Computed values

W2IrNi [Pmmm], on the lattice of W2IrPt | DFT-HSE06 | density of states within about 0.2 eV of the Fermi level 0.495 states/eV per atom | mean Fermi velocity 5.213 10⁵ m/s
GaCaN [P4/nmm] | DFT-PBEsol | resistivity at 300 K 13.2 μΩ cm
Zn₄HgSeTe₄ [Cm], -0.75% biaxial strain in the (001) plane | DFT-r2SCAN (remark: without LO-TO splitting) | top optical phonon 207 cm⁻¹
GaAl₃As₃Bi [R3m] | DFT-PBEsol | bulk modulus 62 GPa